Calculated properties

crystal  case  functional  remark  ground-state Bader charge of Ge [e]  final-state Bader charge of Ge, including the core-hole charge [e]
bare Ge(100), with buckled dimers (p(2×2))  surface Ge atom (bonded to 3 Ge, and to Ta of the adsorbate; 0.2 Å below the adsorbate-free surface's top heavy atom) beside reacted Ta(NMe2)5 (split into C8H24N4Ta (on Ge) and C2H6N (on Ge)), coverage 0.78 per nm²  r2SCAN on r2SCAN+rVV10 geometries  other products may be lower  -0.16  -0.45